DFT results

Ba2HfZrO6 [P4/mmm], -2.4% biaxial strain in the (001) plane by HSE06+BSE => refractive index at 589 nm with excitons 2.227
ordered ZnSe0.25S0.75 [P-43m] by HSE06+BSE => refractive index at 589 nm with excitons 2.627
BeCN2 [I-4m2], -2% [001] uniaxial strain by HSE06+BSE => refractive index at 589 nm with excitons 2.034
ordered Sc0.25Ga0.25Al0.5N [P-42m] by HSE06+BSE => refractive index at 589 nm with excitons 2.426